According to r2SCAN+rVV10, GaMg6Ge2 (space group Immm) (wavelength: 1240, thickness: 10) has a polarization contrast in reflectance at 1240 nm of 33 points.